Calculated properties

Compound & Symmetry & System & Method & Surface formation energy [J m-2] \\
\hline
RhHfGe(10-11) slab & #189 & - & DFT-r2SCAN & 2.00 \\
TiSmGe(001) slab & #139 & - & DFT-r2SCAN & 0.78 \\
TiHf₃N₂(131) slab & #38 & - & DFT-r2SCAN & 2.44 \\
Cu₂BaTe₂(101) slab & #62 & - & r²SCAN+rVV10 & 0.63 \\
zinc monoarsenide(001) slab & #61 & - & r²SCAN+rVV10 & 0.71 \\
L12 titanium trialuminide(221) slab & - & - & DFT-r2SCAN & 1.40 \\
thorium hexaboride(111) slab & #221 & - & DFT-r2SCAN & 1.38 \\
Rb6SBr4 & R-3c & (11-20) surface & r²SCAN+rVV10 & 0.16 \\